First-principles data

Task: estimate the DFT-LDA result for Ca-site Cu in K2NiF4-type C2S (site fraction 1/10).
Answer: calculated widest gap near the Fermi level 3.748 eV and calculated gap between filled and empty levels 0.228 eV

Task: estimate the DFT-LDA result for Al₂Si₂O₇ (P2₁/c, no. 14).
Answer: calculated widest gap near the Fermi level 5.077 eV and calculated gap between filled and empty levels 5.077 eV

Task: estimate the DD-RSH-CAM result for MgCdZnS₃ (Cm, no. 8).
Answer: calculated widest gap near the Fermi level 3.819 eV and calculated gap between filled and empty levels 3.819 eV

Task: estimate the HSE06 hybrid DFT result for As-site Si (site 2 of 2) in ordered InAs₀.₇₅Sb₀.₂₅ (I4̄2m, no. 121) (site fraction 1/12).
Answer: calculated widest gap near the Fermi level 0.261 eV and calculated gap between filled and empty levels 0.000 eV

Task: estimate the HSE06 hybrid DFT result for a neutral vacancy on the Zn sublattice (site 3 of 3) in Cd₅Zn₃SSe₇ (R3m, no. 160) (48-atom simulation cell) (remark: doubtful).
Answer: calculated widest gap near the Fermi level 1.532 eV

Q: What does TPSSh give for InSiTe₃ (P3̄1m, no. 162)?
A: The calculated widest gap near the Fermi level is 0.925 eV and the calculated gap between filled and empty levels is 0.925 eV.

Q: What does DD-PBE0 give for Sr-site Lu in scheelite strontium tungstate (I4₁/a, no. 88) (dopant: Lu, 25%)?
A: The calculated widest gap near the Fermi level is 3.868 eV, the calculated gap between filled and empty levels is 2.235 eV and the net spin moment of the cell is 1 μB.

Task: estimate the HSE06 hybrid DFT result for mercury polonide (P3₁21, no. 152).
Answer: calculated widest gap near the Fermi level 0.596 eV and calculated gap between filled and empty levels 0.596 eV

Task: estimate the HSE06 hybrid DFT result for Cu-site Co in MgCu₂SiSe₄ (Pmn2₁, no. 31) (site fraction 1/8).
Answer: calculated widest gap near the Fermi level 1.608 eV, calculated gap between filled and empty levels 1.608 eV, net spin moment of the cell 2 μB and largest spin moment on one atom 1.907 μB

Task: estimate the AM05 result for a neutral Cu interstitial in BaSnF6 (Fm-3m) (32-atom cell) (remark: doubtful).
Answer: calculated widest gap near the Fermi level 0.433 eV

Q: What does CAM-B3LYP give for a neutral Ni interstitial in GdNiBi (F4̄3m, no. 216) (24-atom simulation cell)?
A: The calculated widest gap near the Fermi level is 1.639 eV, the calculated gap between filled and empty levels is 1.639 eV, the net spin moment of the cell is 56 μB and the largest spin moment on one atom is 7.072 μB.

Q: What does TASK give for S-site Se in AgHS (Aem2, no. 39) (site fraction 1/8)?
A: The calculated widest gap near the Fermi level is 3.072 eV and the calculated gap between filled and empty levels is 3.072 eV.